First-principles data

- zircon-type HfSiO4, complex formed by an oxygen vacancy and titanium incorporated on the hafnium sublattice, charge -2, spin 1, about Cs symmetry, nucleus: Ti with 6 O at 2.21 to 2.55 Å, part of the defect and with the most spin: DFT-HSE06 spin-up minus spin-down electron count in the atom's Voronoi cell 1.653 electrons, integrated s spin density inside the atomic PAW sphere 0.009 electrons, spin-up minus spin-down p occupation in the atom's PAW sphere 0.011 electrons, d-orbital spin population in the atom's PAW sphere 1.490 electrons
- one Br atom on free-standing graphene with a single C vacancy whose 3 rim atoms are replaced by N, at the transition state for passing through: r²SCAN+rVV10 (remark: bonds of the sheet break open) distortion energy of the sheet 5.60 eV, net spin magnetic moment μ_s 0.00 μB
- SiO2(101) (α-cristobalite, 4.9 single silanols/nm²), band of the torsion of OH bonded to Si (one mode per cell) at the reacting site after the step O-H* + Hf(MeCp)2Me(OMe) → O-Hf(MeCp)Me(OMe)* + MeCpH, 1.6 nm² cell: rev-vdW-DF2 (remark: such values missed their lab check in r2SCAN+rVV10; the product may have lower forms) ω_harm 795 cm-1
- PF3(ads) → PF2(ads) + F(ads) on NiSi(010) (Ni/Si termination, b < a < c): RPBE//rev-vdW-DF2 (remark: not checked against measurements) energy change of the surface reaction, each species adsorbed on its own -0.96 eV
- F at the Σ13 (431)[-111] symmetric tilt grain boundary in fcc Cu, one solute atom per 0.98 nm²: DFT-PBEsol (remark: the same calculation in r2SCAN missed its lab check) E_seg at the most favorable segregation site, relative to a substitutional site in bulk Cu (negative if bound) -1.27 eV
- orthorhombic Si2CN4 [#41], titanium interstitial, with chemical potentials relative to the elements of -3.99 eV for Ti: r²SCAN with HSE06 band edges (remark: a lower state may be missing; the host itself is unstable; the chemical potentials are unsure; an unsure finite-size correction; not checked against measurements) ΔE_f(q = +4) with the Fermi energy at the VBM -0.21 eV, ΔE_f(q = +3) with the Fermi energy at the VBM -0.67 eV, ΔE_f(q = +2) with the Fermi energy at the VBM -0.06 eV, ΔE_f(q = -3) with the Fermi energy at the VBM 18.18 eV, ΔE_f(q = -4) with the Fermi energy at the VBM 24.34 eV
- Si0.5Ge0.5(100)-(2×1), with one Cl on each dimer atom, etch step (*Ge)(*Si)(*SiCl)GeCl + Cl(g) → (*Ge)(*SiCl)GeCl2 + *Si• (Cl• breaking the Ge-Si back bond, from the Ge side), at a site where one Ge atom starts bonded to Cl at 2.16, Si at 2.41, Si at 2.47, Ge at 2.44 Å, 1.22 nm² cell: r²SCAN+rVV10 (remark: its electronic state is in doubt; one random arrangement of the alloy; other bonds change too; without the halogen atom's spin-orbit coupling) zero-point contribution to the reaction energy, referenced to the separated reactants and taken to the product 0.02 eV
- B1 MgO, complex formed by boron incorporated on the magnesium sublattice and boron incorporated on the magnesium sublattice, charge -1, spin 1/2, about C2v symmetry: DD-PBE0 on HSE06 geometries total spin population on the B atoms 0.65 electrons, total spin population on the Mg atoms 0.04 electrons, total spin population on the O atoms 0.32 electrons